| Compound | Space group | System | Method | Remark | Result |
|---|---|---|---|---|---|
| tantalum disilicide (TaSi2) | #180 | Rh diffusing by the vacancy mechanism, on the Si sublattice, in a pair with one Si vacancy | PBEsol on r²SCAN geometries | not checked against measurements; activation energies built on it missed their lab check | migration barrier (along [001]) 0.94 eV; upper bound on the migration barrier (in all three dimensions) 1.28 eV; top of the highest hop in which the guest moves (above the lowest guest-vacancy pair) 0.80 eV |
| bare monoclinic HfO2(-111) | - | surface Hf atom (bonded to 6 O, and to Cl of the adsorbate; 1.4 Å below the adsorbate-free surface's top heavy atom) beside intact adsorbed Cl2, coverage 0.76 per nm² | r²SCAN ΔSCF on r²SCAN+rVV10 geometries | its lab check passed, but had no case like this; its calibration, in a metal, may not carry over; at best metastable, as a reacted form is lower; less sure for a transition metal in a compound | core-level Hf 4f7/2 binding energy (from the vacuum level of the adsorbate-free surface, calibrated to one measured line) 21.62 eV |